Computed values

V_O near the orthorhombic HfO2(100)/amorphous SiO2 interface, 5.9 Å from interface 2 in a-SiO2, coordinated by 2 Si / HSE06 (remark: one site in one model) / total spin magnetisation in charge state +2 0.00 μ_B / smallest Si-Si interatomic distance across the vacant site (charge state +2) 4.85 angstrom
single F atom on a freestanding 1H-WS2 monolayer with one S vacancy in the top surface, from-above landing site / HSE06-D3(BJ) on r²SCAN+rVV10 geometries / magnetic moment from the integrated net spin density 1 μ_B / theoretical Γ–Γ electronic gap with 80 membrane atoms per supercell 1.50 eV